Computed values

With ωB97X-D3(BJ), we obtain for the homogeneous gas-phase ligand metathesis WF6 + SiH3N(CH3)2 → W(N(CH3)2)F5 + SiH3F a W-F distance (reacting bond in the first reactant) of 1.84 Å, a W-F Mayer bond order (reacting bond in the first reactant) of 1.09, a Hirshfeld charge on the W in the first reactant of 0.99 e, a Si-N distance (reacting bond in the second reactant) of 1.72 Å, a Si-N Mayer bond order (reacting bond in the second reactant) of 1.11 and a Hirshfeld charge on the Si in the second reactant of 0.34 e.
Calculations on the transition state of the gas-phase ligand exchange WF6 + Al(N(CH3)2)3 → W(N(CH3)2)F5 + Al(N(CH3)2)2F (singlet path, step 2 of 2) with ωB97X-D3(BJ) yield a W-F distance (bond that the reaction breaks) of 2.20 Å, a W-F Mayer bond order (bond that the reaction breaks) of 0.40, a Al-N distance (bond that the reaction breaks) of 1.94 Å, a Al-N Mayer bond order (bond that the reaction breaks) of 0.56, a W-N distance (bond that the reaction forms) of 2.16 Å and a W-N Mayer bond order (bond that the reaction forms) of 0.79.
Calculations on the first-order saddle point on the gas-phase protolysis pathway from WOF4 + HCl to WOClF3 + HF (singlet reaction channel) with ωB97X-D3(BJ) yield a W-F distance (breaking bond) of 2.11 Å, a W-F Mayer bond order (breaking bond) of 0.48, a H-Cl distance (breaking bond) of 1.63 Å, a H-Cl Mayer bond order (breaking bond) of 0.42, a W-Cl distance (forming bond) of 2.59 Å and a W-Cl Mayer bond order (forming bond) of 0.55.
With ωB97X-D3(BJ), we obtain for the saddle point for the gas-phase WF6 + SiH2Cl2 → WHF5 + SiHCl2F ligand-exchange reaction (singlet reaction channel) a W-F distance (breaking bond) of 2.10 Å, a W-F Mayer bond order (breaking bond) of 0.47, a Si-H distance (breaking bond) of 1.62 Å, a Si-H Mayer bond order (breaking bond) of 0.48, a W-H distance (forming bond) of 1.83 Å and a W-H Mayer bond order (forming bond) of 0.46.
With ωB97X-D3(BJ), we obtain for an intermediate of the gas-phase ligand exchange WF6 + Al(N(CH3)2)3 → W(N(CH3)2)F5 + Al(N(CH3)2)2F (spin multiplicity 1, containing both the breaking and the forming bonds) a W-F distance (bond that the reaction breaks) of 2.13 Å, a W-F Mayer bond order (bond that the reaction breaks) of 0.44, a Al-N distance (bond that the reaction breaks) of 1.97 Å, a Al-N Mayer bond order (bond that the reaction breaks) of 0.56, a W-N distance (bond that the reaction forms) of 2.18 Å and a W-N Mayer bond order (bond that the reaction forms) of 0.76.
Calculations on gaseous WF6(AsH3) with PBE0-D3(BJ) yield a W-F distance (centre to ligand) of 1.833 Å, a W-As distance (centre to ligand) of 4.603 Å, an intrinsic atomic orbital charge on the central W of 2.48 e and a Bader charge on the central W of 3.57 e.
Calculations on gaseous WF (name: tungsten monofluoride) with ωB97X-D3(BJ) yield a W-F distance of 1.899 Å.
With ωB97X-D3(BJ), we obtain for gaseous WF4⁻ (doublet, anion of: tungsten tetrafluoride) a W-F distance (center to ligand) of 1.908 Å, a smallest F-W-F angle of 86 degrees and a largest F-W-F angle of 180 degrees.
With PBE0-D3(BJ), we obtain for gaseous WF6(CO) a W-F distance (centre to ligand) of 1.833 Å, a W-C distance (centre to ligand) of 4.109 Å, an intrinsic atomic orbital charge on the central W of 2.48 e and a Bader charge on the central W of 3.57 e.
With ωB97X-D3(BJ), we obtain for the product-side complex on the gas-phase ligand-exchange pathway from WOF4 + SiH2Cl2 to WOClF3 + SiH2ClF (calculated as a singlet) a W-F distance (bond that the reaction breaks) of 2.47 Å, a W-F Mayer bond order (bond that the reaction breaks) of 0.12, a Si-Cl distance (bond that the reaction breaks) of 3.94 Å, a Si-Cl Mayer bond order (bond that the reaction breaks) of 0.00, a W-Cl distance (bond that the reaction forms) of 2.28 Å and a W-Cl Mayer bond order (bond that the reaction forms) of 1.12.
Calculations on the saddle point for the gas-phase WF6 + Si2H6 → W(SiH3)F5 + SiH3F silylation reaction (singlet reaction channel) with ωB97X-D3(BJ) yield a W-F distance (breaking bond) of 2.01 Å, a W-F Mayer bond order (breaking bond) of 0.61, a Si-Si distance (breaking bond) of 2.52 Å, a Si-Si Mayer bond order (breaking bond) of 0.65, a W-Si distance (forming bond) of 2.94 Å and a W-Si Mayer bond order (forming bond) of 0.39.
Calculations on gaseous WO2F2 with PBE0-D3(BJ) yield a W-F distance (centre to ligand) of 1.842 Å, a W-O distance (centre to ligand) of 1.687 Å, an intrinsic atomic orbital charge on the central W of 2.09 e and a Bader charge on the central W of 3.02 e.